Crystal & Space group & Case & Method & Remark & Energy of formation [eV] \\
\hline
Hg$_{2}$Cd$_{3}$Se$_{2}$Te$_{3}$ & Cm & neutral Cd vacancy (VCd) (next to 1 Se and 3 Te), 30-atom cell, from the pure elements & MACE-MPA-0 (machine-learned potential) & - & 1.59 \\
PbThRb$_{2}$S$_{4}$ & P2/m & neutral Th vacancy (VTh), 32-atom cell, from the pure elements & r²SCAN & - & 10.32 \\
Sn$_{5}$Ge$_{2}$Si$_{5}$ & P1 & neutral Si vacancy (VSi) (next to 2 Ge, 1 Si and 1 Sn), 24-atom cell, from the pure elements & vdW-DF3-opt1 & doubtful: it includes the strain energy of another functional's geometry & 0.95 \\
PdYBC & P4/nmm & neutral B antisite on the C site (BC), 32-atom cell, from the pure elements & HSE & doubtful: it includes the strain energy of another functional's geometry & 1.25 \\
Al$_{3}$GaPSb$_{3}$ & R3m & neutral Al vacancy (VAl) (site 2 of 3), 32-atom cell, from the pure elements & optB88-vdW & doubtful: it includes the strain energy of another functional's geometry & 2.30 \\
GaZn$_{2}$Ir$_{4}$Ti & P4/mmm & neutral Ga vacancy (VGa), 32-atom cell, from the pure elements & SG4 & doubtful: it includes the strain energy of another functional's geometry & 3.96 \\
ZrTaS$_{4}$ & P2/m & neutral Zr vacancy (VZr), 24-atom cell, from the pure elements & DFT-LDA & doubtful: it includes the strain energy of another functional's geometry & 5.47 \\
AlMn$_{8}$Ti$_{3}$ & P3m1 & neutral Mn vacancy (VMn) (site 1 of 4), 36-atom cell, from the pure elements & MACE-MPA-0 (machine-learned potential) & - & 2.74 \\
CuRb$_{4}$Si$_{2}$O$_{7}$ & P$\bar{1}$ & neutral O self-interstitial (O$_{i}$), 28-atom cell, from the pure elements & r²SCAN+D4 & doubtful: it includes the strain energy of another functional's geometry & 0.80 \\
ZnV$_{2}$N & R$\bar{3}$m & neutral vanadium antisite on the Zn site, 28-atom cell, from the pure elements & OFR2 & doubtful: it includes the strain energy of another functional's geometry & -0.15 \\
Zn$_{4}$Rh$_{3}$Mn & P4/mmm & neutral Rh vacancy (VRh) (8-fold site), 32-atom cell, from the pure elements & r²SCAN+rVV10 & - & 1.04 \\
MnTaTe$_{2}$ & - & neutral Te vacancy (VTe) (4-fold site) in a sheet, 32-atom cell, from the pure elements & GGA-PBEsol & - & 2.69 \\
KHfO3 & C2/m & neutral K vacancy, 40-atom cell, from the pure elements & MACE-MPA-0 (machine-learned potential) & - & 2.16 \\
TiCo8 & I4/mmm & neutral Co vacancy (next to 10 Co and 2 Ti), 27-atom cell, Ti-rich & SOGGA & doubtful: it includes the strain energy of another functional's geometry & 2.15 \\
Pt$_{2}$Sc$_{3}$Mg & Pmc2$_{1}$ & neutral Pt antisite on the Mg site (PtMg), 24-atom cell, from the pure elements & optB88-vdW & doubtful: it includes the strain energy of another functional's geometry & -0.50 \\
La2ZnO2 & I4/mmm & neutral Zn vacancy, 25-atom cell, from the pure elements & r²SCAN & - & 0.20 \\